{"formula": "ScAgAu2Al2", "sg": "P-3m1", "xc": "r²SCAN", "V_zz(Sc) [×10²¹ V/m²]": -1.48, "η_Q(Sc)": 0.00, "absolute value of the nuclear quadrupole coupling constant of scandium [MHz]": 7.88, "frequency of the uppermost Sc NQR line [MHz]": 1.69, "V_zz(Ag) [×10²¹ V/m²]": -3.32, "η_Q(Ag)": 0.00}
{"formula": "La4FeAu", "sg": "C2/c", "xc": "r²SCAN", "V_zz(Fe) [×10²¹ V/m²]": 1.79, "η_Q(Fe)": 0.42}